First-principles data

| Formula | Space group | Functional | Remark | Energy of mixing from Sr and Li in the Fm-3m structure [meV/atom] |
|---|---|---|---|---|
| SrLi | P4/mmm | SCAN | doubtful: it includes the strain energy of another functional's geometry | 7.130 |